Simulation summary

[DFT (PBEsol)] monoclinic NbO10TaV2 in Pm (remark: doubtful: it relaxed to a cell whose proportions differ from the given one's by over 8%): mixing enthalpy with respect to P2/m TaVO5 and P2/m NbVO5 = 0.124 meV/atom